IrGe2 (C2/m), neutral Ge vacancy (site 3 of 3), 36-atom cell by r²SCAN -> density of states within about 0.4 eV of the Fermi level 0.377 states/eV per atom
Co₂MnSn (P4/mmm) by BEEF-vdW -> density of states within about 0.4 eV of the Fermi level 0.543 states/eV per atom, spin polarisation near the Fermi level 31.88 %, largest spin moment on one atom 3.192 μB [lab value: Co2MnSn (L2_1, Fm-3m): ordered moment 4 μB (for Mn)]
O₆UV₂ (P3̄1m), Nb_{V} defect, 25% Nb by PBEsol+SOC (remark: doubtful) -> density of states within about 0.4 eV of the Fermi level 0.650 states/eV per atom
lautite (AsCuS) (Pnma), P_{As} defect, 1 in 16 by HSE12s -> density of states within about 0.4 eV of the Fermi level 0.013 states/eV per atom
AlAsIn₃N₃ (P3m1), V_{N}⁰ defect (site 3 of 3), 32-atom cell by LDA -> density of states within about 0.4 eV of the Fermi level 0.129 states/eV per atom
C15 TiCo2 (Fd-3m), Sc substituting for Co, 1 in 16 by TASK -> density of states within about 0.4 eV of the Fermi level 1.283 states/eV per atom
Ba₂Mg₃Si₄ (P1̄), Ga_{Si} defect (site 2 of 4), 1 in 16 by rMS-RPBEl -> density of states within about 0.4 eV of the Fermi level 0.242 states/eV per atom
TaWGe (P31m), V substituting for Ta, 1 in 9 by r²SCAN -> density of states within about 0.4 eV of the Fermi level 0.401 states/eV per atom
Co6ZrSi4 (P-6m2), neutral Si vacancy (6-fold site), 33-atom cell by HSE -> density of states within about 0.4 eV of the Fermi level 0.302 states/eV per atom, spin polarisation near the Fermi level 9.52 %, net spin moment of the cell 16.93 μB, largest spin moment on one atom 1.893 μB
CrHf₂N₆Zr₃ (P3̄m1), Sc_{Zr} defect (site 2 of 2), 1 in 9 by r²SCAN -> density of states within about 0.4 eV of the Fermi level 0.257 states/eV per atom, spin polarisation near the Fermi level -17.80 %, largest spin moment on one atom 2.247 μB
CoIrTi₄ (P4/mmm), Hf_{Ti} defect (next to 4 Co, 1 Ir and 9 Ti), 1 in 16 by GGA-PBEsol -> density of states within about 0.4 eV of the Fermi level 0.782 states/eV per atom, net spin moment of the cell 0.000 μB, largest spin moment on one atom 0.000 μB
indium monoselenide (InSe) (Pmmn) by GGA-PBEsol -> density of states within about 0.4 eV of the Fermi level 0.176 states/eV per atom
Sc4AsSe3 (I4/mmm), Si substituting for As, 1 in 4 by r²SCAN -> density of states within about 0.4 eV of the Fermi level 0.473 states/eV per atom
CrFe₆Mn₃Mo₂ (Immm) by GGA-PBEsol -> density of states within about 0.4 eV of the Fermi level 0.970 states/eV per atom, spin polarisation near the Fermi level 39.98 %, shear modulus (Hill average) 94.46 GPa, Young's modulus (Hill average) 251.6 GPa, highest zone-centre vibration of the computed cell 303.2 cm⁻¹, largest spin moment on one atom 2.460 μB
WTiSiGe3 (C2) by r²SCAN -> density of states within about 0.4 eV of the Fermi level 0.360 states/eV per atom
Al₃Sc₁₂Ti (P4/mmm), V_{Al}⁰ defect (site 1 of 2), 32-atom cell by HSE -> density of states within about 0.4 eV of the Fermi level 1.107 states/eV per atom
Ge₇Sn (C2/m), In_{Sn} defect, 1 in 4 by HSE -> density of states within about 0.4 eV of the Fermi level 0.122 states/eV per atom
CaPd₁₂ (P6/mmm), Cd_{Pd} defect (15-fold site), 8.33% Cd by WC (remark: doubtful) -> density of states within about 0.4 eV of the Fermi level 1.297 states/eV per atom
CaGaSc (P4/nmm), Al_{Ga} defect, 1 in 8 by HISS (remark: doubtful: the average over energy may be far from the value at the Fermi level itself, and can even change the other way) -> density of states within about 0.4 eV of the Fermi level 0.349 states/eV per atom
Co₃CuNi₂S₈ (R3m), Cu_{Ni}⁰ defect (6-fold site), 28-atom cell by LDA -> density of states within about 0.4 eV of the Fermi level 0.579 states/eV per atom
Ag₂CaSr (Pmma), V_{Ag}⁰ defect (next to 2 Ag, 6 Ca and 1 Sr), 32-atom cell by r²SCAN -> density of states within about 0.4 eV of the Fermi level 0.567 states/eV per atom
FeSi-type AlPd, Mg_{Pd} defect, 12.5% Mg by v2-sregTM -> density of states within about 0.4 eV of the Fermi level 0.212 states/eV per atom
Al₃Fe₂Si (Fd3̄m) by SCAN -> density of states within about 0.4 eV of the Fermi level 0.532 states/eV per atom
In₃Ni₂ (P3̄m1), Na_{Ni} defect, 1 in 12 by r2SCAN+rVV10 -> density of states within about 0.4 eV of the Fermi level 0.332 states/eV per atom
CaCu₂Ge (P6₃/mmc), Cuᵢ⁰ defect, 32-atom cell by rev-vdW-DF2 -> density of states within about 0.4 eV of the Fermi level 0.332 states/eV per atom
TaW3Se5Te3 (P3m1) by rev-vdW-DF2 -> density of states within about 0.4 eV of the Fermi level 0.278 states/eV per atom
Au₃MnNi₆Pd₂ (Pmm2) by BLYP -> density of states within about 0.4 eV of the Fermi level 1.356 states/eV per atom, spin polarisation near the Fermi level -42.16 %, largest spin moment on one atom 3.273 μB
Mo₄Nb₃Ta (P2/m) by SG4 -> density of states within about 0.4 eV of the Fermi level 0.726 states/eV per atom
C₂OTi₃ (C2/m), Sn_{Ti} defect (site 1 of 2), 1 in 18 by HSE -> density of states within about 0.4 eV of the Fermi level 0.246 states/eV per atom
NbSi₆Ta₃V₆ (Amm2), W_{Ta} defect (next to 5 Si, 2 Ta and 8 V), 1 in 6 by r²SCAN -> density of states within about 0.4 eV of the Fermi level 0.656 states/eV per atom
6H-barium ruthenate (P6₃/mmc), Se_{O} defect (site 2 of 2), 1 in 18 by HSE -> density of states within about 0.4 eV of the Fermi level 0.374 states/eV per atom
Pd₃Ti₄V (P4/mmm), v_{Ti}⁰ defect (next to 8 Pd and 4 Ti), 32-atom cell by GGA-PBEsol -> density of states within about 0.4 eV of the Fermi level 1.107 states/eV per atom, spin polarisation near the Fermi level 0.02 %